DFT results

1. Cu2F3 [R-3c], on the lattice of Ag2F3: WC magnetization M 0.20 Bohr magnetons per atom